Calculated properties

## trigonal PbCu2SiS4 in P3_221, No. 154
r2SCAN shifted to the HSE06 gap + spin-orbit coupling results
refractive index at long wavelengths: 2.79
electronic permittivity: 7.80
refractive index at 589 nm: 3.18
birefringence at long wavelengths: 0.059
birefringence at 589 nm: 0.085
onset of direct absorption at 1 per μm: 1.91 eV

## Sb2TeSe2 in R3m
r2SCAN+rVV10 shifted to the HSE06 gap results
refractive index at long wavelengths: 5.26
electronic permittivity: 27.7
refractive index at 589 nm: 5.41
birefringence at long wavelengths: 0.540
birefringence at 589 nm: 1.214
onset of direct absorption at 1 per μm: 0.65 eV

## half-Heusler NbIrGe
r2SCAN shifted to the HSE06 gap results
refractive index at long wavelengths: 4.12
electronic permittivity: 17.0
refractive index at 589 nm: 5.24
onset of direct absorption at 1 per μm: 1.97 eV
calculated onset above band gap: 0.67 eV
onset of direct absorption at 10 per μm: 2.31 eV

## grumiplucite (Bi2HgS4)
r2SCAN shifted to the HSE06 gap + spin-orbit coupling results
refractive index at long wavelengths: 3.32
electronic permittivity: 11.0
refractive index at 589 nm: 4.20
birefringence at long wavelengths: 0.178
birefringence at 589 nm: 0.635
onset of direct absorption at 1 per μm: 1.77 eV

## triclinic C20H14F2O3 in P-1, No. 2
r2SCAN+rVV10 shifted to the HSE06 gap results
refractive index at long wavelengths: 1.79
electronic permittivity: 3.19
refractive index at 589 nm: 1.84
birefringence at long wavelengths: 0.278
birefringence at 589 nm: 0.325
Abbe number: 18

## tetragonal Pb(PF6)2 in P-4m2, No. 115
r2SCAN+rVV10 shifted to the HSE06 gap results
refractive index at long wavelengths: 1.45
electronic permittivity: 2.10
refractive index at 589 nm: 1.46
birefringence at long wavelengths: 0.001
birefringence at 589 nm: 0.001
Abbe number: 74

## monoclinic SrCa2PbCl8 (strontium calcium lead chloride) in P2/m, No. 10
r2SCAN+rVV10 shifted to the HSE06 gap results
refractive index at long wavelengths: 1.76
electronic permittivity: 3.09
refractive index at 589 nm: 1.79
birefringence at long wavelengths: 0.031
birefringence at 589 nm: 0.032
Abbe number: 32

## monoclinic CsMgAsS3 in P2_1/m, No. 11
r2SCAN+rVV10 shifted to the HSE06 gap results
refractive index at long wavelengths: 2.49
electronic permittivity: 6.22
refractive index at 589 nm: 2.80
birefringence at long wavelengths: 0.509
birefringence at 589 nm: 0.825
onset of direct absorption at 1 per μm: 2.46 eV

## Mn5SnO8 in C2
r2SCAN+U shifted to the HSE06 gap results
refractive index at long wavelengths: 2.32
electronic permittivity: 5.40
refractive index at 589 nm: 2.32
birefringence at long wavelengths: 0.286
birefringence at 589 nm: 0.261
onset of direct absorption at 1 per μm: 1.51 eV

## tetragonal cadmium indium telluride in I-42m, No. 121
r2SCAN+rVV10 shifted to the HSE06 gap results
refractive index at long wavelengths: 2.91
electronic permittivity: 8.47
refractive index at 589 nm: 3.39
birefringence at long wavelengths: 0.021
birefringence at 589 nm: 0.076
onset of direct absorption at 1 per μm: 1.44 eV

## orthorhombic antimony dioxide in Pnna, No. 52
r2SCAN shifted to the HSE06 gap results
refractive index at long wavelengths: 2.13
electronic permittivity: 4.54
refractive index at 589 nm: 2.20
birefringence at long wavelengths: 0.102
birefringence at 589 nm: 0.115
Abbe number: 21
experiment: SbO2 (cervantite, Pna21): refractive index 2 (at 589 nm, single value listed)

## SrEuI4 in P2/m
r2SCAN+rVV10 shifted to the HSE06 gap results
refractive index at long wavelengths: 1.83
electronic permittivity: 3.34
refractive index at 589 nm: 1.87
birefringence at long wavelengths: 0.033
birefringence at 589 nm: 0.043
Abbe number: 24